Calculated properties

formula & case & functional & remark & -1/-2 CTL referenced to the 4H-SiC VBM [eV] \\
\hline
C interstitial near the nitrided SiO2/4H-SiC interface on the polar faces & 0.6 Å into the amorphous SiO2 from interface 2, the C face, (000-1), of 4H-SiC against nitrided SiO2, bonded to 2 C at charge +2, bonded to 1 C + 3 Si at charge -2 & TASK & one site in one model; one charge is only metastable; includes a wider rearrangement of the stack; its depth differs with its charge; the same calculation in HSE06 missed its lab check & 4.12 \\